Computed values

PBEsol predicts that V2MoO8 in Cmm2 (+1.5% uniaxial strain along [100]) has a mean electron effective mass of 0.85 m_e.

PBEsol gives AgLiSc2Se4 in Ima2 a mean electron effective mass of 0.63 m_e.

TASK predicts that C4H5BrN2O in P-1 (at a pressure of 3 GPa) (remark: doubtful) has a mean electron effective mass of 2.29 m_e.

HSE06 predicts that ordered Cs0.5Rb0.5Ag3Te2 in C2/m (uniaxial [001] strain of +0.8%) has a mean electron effective mass of 0.77 m_e.

r2SCAN predicts that Pb5Zn3Se4Te4 in Cm has a mean electron effective mass of 0.48 m_e.

LAK gives WPbO4 in I41/amd a mean electron effective mass of 0.93 m_e.

r2SCAN gives ordered Mg0.25Cd0.5Hg0.25S in I-42m (uniaxial [100] strain of +1.6%) a mean electron effective mass of 0.18 m_e.

EV93 gives SnB2O3F2 in P31m a mean electron effective mass of 1.21 m_e.

PBEsol predicts that Bi3NbO7 in C2221 (+2.4% biaxial strain in the (010) plane) has a mean electron effective mass of 0.59 m_e.

HSE06 predicts that chalcopyrite GaCuTe2 in I-42d (uniaxial [110] strain of +1%) has a mean electron effective mass of 0.10 m_e.

LDA gives BaHfSb2O8 in C2/m (+1.5% biaxial strain in the (001) plane, other dimensions held) a mean electron effective mass of 0.45 m_e.

LDA predicts that Cu2Mg2Ba3Sb4 in P-3m1 (remark: doubtful: the gap is so narrow that the bands may be inverted) has a mean electron effective mass of 0.48 m_e.